monoclinic Ba2TiO4 by HSE -> magnetic moment 0.0 μB/atom
2H-VSe2 (space group No. 194) by r2SCAN+rVV10 -> density 5.64 g/cm³, energy above competing phases 6 meV/atom, cohesive energy 4.30 eV/atom
monoclinic PdSn3V16O48 (space group No. 3) by r²SCAN -> formation energy -2.3 eV/atom
Rb12Zn17GeS24 (space group C2) by r²SCAN -> density 3.78 g/cm³, energy above competing phases 37 meV/atom, cohesive energy 3.12 eV/atom
orthorhombic MoFe3B4 (space group No. 59) by r²SCAN -> bulk modulus 242 GPa
La3InO6 (space group R-3) by HSEsol -> volume 16 Å³/atom
trigonal Cs2Au (space group No. 164), (01-13) facet by r2SCAN+rVV10 -> work function 1.9 eV
orthorhombic Ag3Po2 (space group No. 71), (001) facet by RPBE -> adsorption energy of S by RPBE 0.51 eV